DFT results

[DD-PBE0 on HSE06 geometries] cubic In₂O₃, vacancy on the indium sublattice (V_{In}), charge +2, spin 3/2, on the In site with 6 O at a mean 2.19 Å, about C2 symmetry, nucleus: In with 6 O at 2.10 to 2.27 Å, 2.27 Å from the atom with the most spin, mean of 2 alike (remark: a lower, rearranged state exists; the state is in doubt; the ground state is unsure): quadrupole coupling eQVzz/h of ¹¹⁵In = 125 MHz, net spin on the atom (in its Voronoi cell) = -0.004 electrons
[DFT-HSE06] indium gallium zinc oxide (InGaZnO₄) (P2/m), vacancy–tin defect pair (V_{Ga}–Sn_{In}), Ga and Zn ordered in rows, charge -1, spin 1/2, on the In site with 6 O at a mean 2.19 Å, about C1 symmetry, nucleus: In with 6 O at 2.13 to 2.31 Å, 4.82 Å from the atom with the most spin: quadrupole coupling eQVzz/h of ¹¹⁵In = 218 MHz, field-gradient asymmetry η = 0.47, net spin on the atom (in its Voronoi cell) = 0.000 electrons